DFT results

crystal & symmetry & theory & electron occupation of the 5p subshell per tin atom & centre of gravity of the occupied Sn 5p states with respect to the Fermi energy [eV] \\
\hline
Zr2NbSn & P4/mmm & r²SCAN & 2.9 & -2.70 \\